DFT results

With rev-vdW-DF2, we obtain for AlO* → Al* + O* on Mo(111) (remark: this method puts whole depositions too far uphill) an energy change of the surface reaction, each species adsorbed on its own of 0.02 eV.
With PBEsol, we obtain for La-doped wurtzite AlN with La on 8.33% of cation sites ((0001) thin film under +3% biaxial strain, one quasirandom Al44La4N48 supercell) (remark: the same calculation in r2SCAN+rVV10 missed its lab check) a squared thickness-mode coupling factor k_t² of 16.4 %.
With LAK on r2SCAN geometries, we obtain for a Zn atom (bonded to 4 O and 1 H; to 4 O without the defect; 2.04 Å from the defect) at an O vacancy holding one H (charge -1; as H on metal; the missing O was bonded to 1 In and 3 Zn; nearest metals Ga at 1.5 Å, In at 1.8 Å, Zn at 2.5 Å, Zn at 2.6 Å and Zn at 3.3 Å) in amorphous In-Ga-Zn oxide (In:Ga:Zn = 1:1:4) (remark: such values missed their lab check; a learned potential made the glass; metals trap two of the electrons, and in HSE06 such forms are almost never as stable as charge +1) a ⁶⁷Zn C_Q of 19.7 MHz.
Calculations on the reaction Zn(C2H5)2(g) + 1/2 [RhCl(CO)2]2(g) → Rh(s) + Zn(C2H5)Cl(g) + 1/2 C2H4(g) + 1/2 C2H6(g) + 2 CO(g) with CCSD(T) with measured sublimation enthalpies yield a Δ_rH(298 K) of -0.09 eV.
With LAK on r2SCAN geometries, we obtain for an O atom (bonded to 1 In, 1 Ga and 1 Zn; 3.18 Å from the defect) at interstitial H (charge +1; as a hydroxyl; nearest metals Ga at 2.5 Å, Zn at 2.6 Å, In at 2.8 Å, In at 2.8 Å and In at 3.0 Å) in a-In–Ga–Zn–O with cation ratio In:Ga:Zn = 2:2:1 (remark: such values missed their lab check; a learned potential made the glass) a ¹⁷O QCC (C_Q) of 4.18 MHz.
With rev-vdW-DF2, we obtain for the dissociation of Ti(CH3CH(CH3)O)* into Ti* and CH3CH(CH3)O* on Al-terminated Al3Ti(110) (remark: the program warned about an electronic state) a titanium-oxygen distance in the activated complex (bond being broken) of 2.79 Å, an absolute value of the transition-state imaginary frequency, frozen slab of 91 1/cm, a total net Bader charge of the adsorbed species in the TS geometry of -0.40 e and a ΔE_ZPE‡ for the forward reaction of -0.03 eV.
With HSE06, we obtain for interstitial Zn in fluorite CeO2 (remark: a lower state may be missing; this method missed its lab check on levels) a 0–0 transition energy for hole capture starting from charge state +1 of 3.07 eV, a relaxation energy E_rel (hole capture, initial charge +1) of 0.81 eV, a mean energy of the phonons coupled to hole capture by a centre of charge +1 of 65 meV, a Huang–Rhys factor (lower bound) for hole capture in the +1 charge state of 12.5, a classical activation barrier to radiationless hole capture at a centre of charge +1 of 1.58 eV and a PL peak position for radiative hole capture by the +1 charge state of 2.26 eV.
Calculations on CHOH adsorbed on Ni/Si-terminated NiSi(010) (axes b < a < c) with rev-vdW-DF2 (remark: this method missed its lab check) yield a formation energy w.r.t. CH4(g) + H2O(g) + H2(g) of 1.03 eV.
Calculations on gaseous BH(NH2)2 (name: diaminoborane) with ωB97M-V//ωB97X-D3(BJ) (remark: not checked against measurements) yield an adiabatic IP of 9.34 eV.
With LAK ΔSCF on r2SCAN geometries, we obtain for an O atom (neighbours Zn at 1.86 Å (which has 3 O), Zn at 2.00 Å (4 O), Zn at 2.03 Å (4 O), In at 2.17 Å (5 O); 2.91 Å from the defect) at an O vacancy holding one H (charge +1; as H on metal; the missing O was bonded to 1 In and 2 Zn; nearest metals Zn at 1.9 Å, In at 2.1 Å, Zn at 2.4 Å, Zn at 3.0 Å and Zn at 3.0 Å) in a-In–Ga–Zn–O with cation ratio In:Ga:Zn = 1:3:6 (remark: not checked against measurements; a learned potential made the glass; without the cell's charged background, about 0.2 eV higher per unit of positive charge) an O 1s core-level binding energy shift relative to the O average in the defect-free film of 0.60 eV.
With ωB97X-D3(BJ), we obtain for gaseous SnCl2(OMe2) (name: dichloro(dimethyl ether)tin) a Hirshfeld charge on Sn of 0.38 e, a lowest Hirshfeld (stockholder) charge at any one chlorine centre of -0.28 e, a most positive Hirshfeld charge on a single Cl atom of -0.27 e and a Hirshfeld charge on the dimethyl ether ligand of 0.18 e.
Calculations on the initial uptake of MoO2Cl2 after the inhibitor ethanol (100 Pa; a layer with a one-molecule gap in each cell wherever it stays) on bare Mo(110) versus hydroxylated monoclinic ZrO2(-111), with 4.5 bridging OH per nm² (precursor at 10 Pa) with transition-state theory on rev-vdW-DF2//r2SCAN+rVV10 (no better than guessing on published processes) (remark: this method missed its lab check on sticking probabilities; first steps on ideal surfaces, not a film's selectivity; this approach missed its lab check on selectivity; uptake on Mo(110) is rough) yield a log10 of the uptake selectivity for Mo(110) over ZrO2 (ratio of rates) at 250 °C of 0.0.